| formula | space group | theory | result |
|---|---|---|---|
| gamma-Ca2SiO4 | Pnma | r²SCAN+rVV10 | crystal elongation from the Wulff construction 1.06; Wulff shape flatness 1.063; fractional area of the dominant set of symmetry-equivalent faces on the Wulff polyhedron 26 %; area-weighted mean surface energy from the Wulff construction 1.31 J/m²; formation energy at a particle size of 5 nm -3.232 eV atom⁻¹; Wulff shape sphericity Ψ 0.95 |
| Ti6N | P-31m | r2SCAN meta-GGA | crystal elongation from the Wulff construction 1.21; Wulff shape flatness 1; fractional area of the dominant set of symmetry-equivalent faces on the Wulff polyhedron 38 %; area-weighted mean surface energy from the Wulff construction 2.162 J/m²; formation energy at a particle size of 5 nm -0.341 eV atom⁻¹; Wulff shape sphericity Ψ 0.95 |
| CaNbO3 | Pnma | r2SCAN meta-GGA | crystal elongation from the Wulff construction 1.03; Wulff shape flatness 1.08; fractional area of the dominant set of symmetry-equivalent faces on the Wulff polyhedron 18.7 %; area-weighted mean surface energy from the Wulff construction 1.37 J/m²; formation energy at a particle size of 5 nm -2.929 eV atom⁻¹; Wulff shape sphericity Ψ 0.96 |
| Ta4Ni2N | Fd-3m | r2SCAN meta-GGA | crystal elongation from the Wulff construction 1; Wulff shape flatness 1; area-weighted mean surface energy from the Wulff construction 2.991 J/m²; formation energy at a particle size of 5 nm -0.366 eV atom⁻¹; Wulff shape sphericity Ψ 0.98 |
| PaPt8 | I4/mmm | r2SCAN meta-GGA | crystal elongation from the Wulff construction 1.04; Wulff shape flatness 1; fractional area of the dominant set of symmetry-equivalent faces on the Wulff polyhedron 43.9 %; area-weighted mean surface energy from the Wulff construction 1.66 J/m²; formation energy at a particle size of 5 nm -0.342 eV atom⁻¹; Wulff shape sphericity Ψ 0.95 |
| RaSr(O2)2 | C2/m | r²SCAN+rVV10 | crystal elongation from the Wulff construction 1.04; Wulff shape flatness 1.24; fractional area of the dominant set of symmetry-equivalent faces on the Wulff polyhedron 39 %; area-weighted mean surface energy from the Wulff construction 0.55 J/m²; formation energy at a particle size of 5 nm -1.956 eV atom⁻¹ |
| TlTb4Se3 | I4/mmm | r²SCAN+rVV10 | crystal elongation from the Wulff construction 1.05; Wulff shape flatness 1; fractional area of the dominant set of symmetry-equivalent faces on the Wulff polyhedron 59 %; area-weighted mean surface energy from the Wulff construction 0.85 J/m²; formation energy at a particle size of 5 nm -1.530 eV atom⁻¹ |
| LaMnNi4 | P-6m2 | r2SCAN meta-GGA | crystal elongation from the Wulff construction 1.02; Wulff shape flatness 1; fractional area of the dominant set of symmetry-equivalent faces on the Wulff polyhedron 29 %; area-weighted mean surface energy from the Wulff construction 1.59 J/m²; formation energy at a particle size of 5 nm -0.046 eV atom⁻¹; Wulff shape sphericity Ψ 0.97 |